Formula; Space group; Method; Remark; Energy of mixing from Ga2Al2As3Sb and Ga2In2As3Sb in the Fmm2 structure [meV/atom]
monoclinic Ga2AlInAs3Sb; Cm, #8; MS2; doubtful: it includes the strain energy of another functional's geometry; -1.054